PtTeSe in P3m1; MACE-MPA-0 (machine-learned potential) (remark: doubtful: it includes the strain energy of another functional's geometry); formation energy from the elements: -0.39 eV atom⁻¹
FeCrO4, sheet, +3% uniaxial strain in its plane, at right angles to a shortest lattice vector; GGA-PBEsol; DOS within ~0.2 eV of E_F: 0.956 states/eV per atom; spin polarisation near the Fermi level: -16.45 %; maximum spin magnetic moment on a single atom: 1.947 μB; total energy per atom referenced to zero strain: 5.749 meV/atom; 2D uniaxial stress σ (positive in tension): 3.119 N/m